Crystal; System; Method; Remark; Result
Zn solute at the Σ9(114)[1-10] STGB in bcc Mo; replacing the most tightly squeezed molybdenum atom, one solute atom for every 0.84 nm²; r²SCAN; this method missed its lab check; segregation energy relative to a substitutional site in bulk Mo (negative = favorable segregation) -0.73 eV
Zn at the coincidence boundary between Mo (001) and TiN (001); one impurity atom per 0.79 nm², near-coincidence match of 8:9 surface cells, in-plane rotation 45°, misfit accommodated by straining TiN -0.7% and -0.7%; RPBE; "not checked against measurements; an idealized interface, with no sites tried inside the TiN"; E_seg at the most favorable segregation site, relative to a substitutional site in bulk Mo (negative if bound) -1.60 eV
interfacial Ni in the Mo(110)/SiO2(0001) coincidence interface (crystalline SiO2, α-quartz structure, O-terminated); one impurity atom per 1.19 nm², near-coincidence match of 17:6 surface cells, in-plane rotation 4.7°, misfit accommodated by straining SiO2 -0.9% and -4.3%; GGA-PBEsol; "not checked against measurements; an idealized interface, with no sites tried inside the SiO2; the partner has distorted"; E_seg at the most favorable segregation site, relative to a substitutional site in bulk Mo (negative if bound) -1.46 eV